DFT results

Calculations on Ge1 Ni1 Te1 (Pca2₁) with r2SCAN+rVV10 yield a centre of the filled Ni d states of -2.20 eV. Calculations on NiTe₂ (nickel telluride) (Pa3̄) with r2SCAN+rVV10 yield a centre of the filled Ni d states of -2.37 eV. With DFT-r2SCAN, we obtain for antiperovskite Ni₃InC a centre of the filled Ni d states of -2.26 eV.